HSE06 run on MgCd₄S₅ [I4̄m2] finished: lattice constant a = 4.135 Å, lattice constant c = 29.13 Å, density = 4.230 g/cm³, mean distance to the nearest neighbour = 2.521 Å, shortest distance between two atoms = 2.462 Å
GGA-PBEsol run on Ti₂PtAl₃ [Cmmm] finished: density of states within about 0.4 eV of the Fermi level = 0.647 states/eV per atom
r²SCAN run on Mo₂SeTe₃ [P2/m], sheet, 4 layers finished: electron affinity = 4.17 eV
LDA run on Sc₄GeTe₃ [Cmmm], In at the Ge position (In_Ge), 1 in 4 (remark: doubtful: it includes the strain energy of another functional's geometry) finished: substitution energy = 1.49 eV
LAK run on SnS₂ [Fd3̄m], Mg at the Sn position (Mg_Sn), 25% Mg finished: computed widest gap near the Fermi level = 1.746 eV, computed gap between filled and empty levels = 0.000 eV; vs experimental value: undoped SnS2 (P-3m1): band gap 2.17 eV
LDA run on Zr2Si [I4/mcm] finished: density of states within about 0.4 eV of the Fermi level = 0.629 states/eV per atom
GGA-PBEsol run on Ta3VPt8Ni4 [I222] finished: volume = 14.1 Å³ per atom
HSE06 run on SrMgCu₂Ga₂ [P3̄m1] finished: density of states within about 0.2 eV of the Fermi level = 0.326 states/eV per atom
WC run on TiMoSe₄, As at the Se position (As_Se) (next to 1 Mo and 2 Ti) in a sheet, 12.5% As finished: density of states within about 0.4 eV of the Fermi level = 0.708 states/eV per atom
vdW-DF2 run on CdHg₃Se₄ [Pmn2₁], P at the Se position (P_Se) (site 1 of 3), 1 in 16 (remark: doubtful) finished: net spin moment of the cell = 0.451 μB, largest spin moment on one atom = 0.040 μB
r²SCAN+D3(BJ) run on TaSn₄S₅Se₅ [Cm], sheet, 2 layers finished: cleavage energy = 0.32 J/m²
GGA-PBEsol run on Ta₂O₅ [Pmmn], In at the Ta position (In_Ta), 12.5% In (remark: doubtful: the moment doesn't fit the electron count, so bands are partly filled on this k-mesh) finished: net spin moment of the cell = 0.720 μB, largest spin moment on one atom = 0.119 μB
vdW-DF2 run on (110) Ti₄Nb₄Ir surface [I4/mmm], 13.6 Å film finished: density of states within about 0.2 eV of the Fermi level = 1.363 states/eV per atom
HSE06 run on La₃GeSe₂ [C2/m], Sb at the Ge position (Sb_Ge), 1 in 5 finished: density of states within about 0.4 eV of the Fermi level = 0.309 states/eV per atom
GGA-PBEsol run on Rb4CdP2 [R-3m], Si substituting for P, 1 in 8 finished: net spin moment of the cell = 1 μB, largest spin moment on one atom = 0.174 μB
CAM-B3LYP run on WMo₃Se₈ [Imm2], neutral missing Se atom (V_Se) (site 3 of 4), 24-atom cell finished: computed widest gap near the Fermi level = 2.628 eV, computed gap between filled and empty levels = 2.628 eV
WC run on Pt₃Ni, (100) film, about 8 Å thick, with V for the outermost Ni finished: density of states within about 0.2 eV of the Fermi level = 1.228 states/eV per atom, largest spin moment on one atom = 0.814 μB
r²SCAN run on (101̄1) Nb₆Cr₇ surface [R3̄m], 8.3 Å film finished: work function = 3.91 eV
r²SCAN+SOC run on BaHfSe3 [Cmcm] (remark: doubtful: it includes the strain energy of another functional's geometry) finished: formation energy = -1.84 eV per atom
HSE06 run on (112̄0) Zr₃NbN₄ surface [R3̄m], 6.4 Å film finished: computed band gap = 0.00 eV
r²SCAN+D4 run on Ga2Te4Se [C2/m] finished: hole mass (harmonic mean over directions) = 0.324 m_e
HISS run on (101̄0) W₅Mo₃ surface [R32], 8.2 Å film finished: density of states within about 0.2 eV of the Fermi level = 0.602 states/eV per atom
LDA run on (101̄0) Sc₆ZnTe₂ surface [P6̄2m], 13.3 Å film finished: work function = 3.58 eV
rVV10 run on TaMn2S6 [C2/m], sheet, 1 layer finished: density of states within about 0.2 eV of the Fermi level = 0.404 states/eV per atom, spin polarisation near the Fermi level = -83.35 %, largest spin moment on one atom = 2.535 μB
PET-MAD-S 1.6 (machine-learned potential) run on Y₄GaN₃ [P6₃/mmc], neutral missing Y atom (V_Y) (6-fold site), 48-atom cell, from the pure elements finished: formation energy = 4.64 eV
HSE06 run on L12 VRh₃, Ta at the vanadium position (Ta_V), 1 in 8 finished: density of states within about 0.4 eV of the Fermi level = 0.416 states/eV per atom
GGA-PBEsol run on (112̄0) MnSe surface [P6₃/mmc], 9.4 Å film (remark: not the ground state) finished: work function = 4.52 eV
BEEF-vdW run on CaPt₄Ag [F4̄3m] finished: density of states within about 0.4 eV of the Fermi level = 0.538 states/eV per atom
HSE06 run on Ti₂Pt₉In [P4/mmm], neutral missing Ti atom (V_Ti), 24-atom cell finished: density of states within about 0.4 eV of the Fermi level = 0.515 states/eV per atom
PET-OMAD-S (machine-learned potential) run on MgYScAl [F4̄3m] finished: shear modulus (Hill average) = 33.88 GPa, Young's modulus (Hill average) = 84.43 GPa, elastic constant C11 = 74.02 GPa, elastic constant C12 = 46.15 GPa, elastic constant C44 = 60.48 GPa, Poisson's ratio (Hill average) = 0.246
PBEsol+SOC run on cubic Cu₃N, Ir at the Cu position (Ir_Cu), 1 in 24 finished: computed gap between filled and empty levels = 0.000 eV
HSE06 run on KNbO₃ [Pm], La at the K position (La_K), 1 in 6 (remark: doubtful) finished: substitution energy = -2.87 eV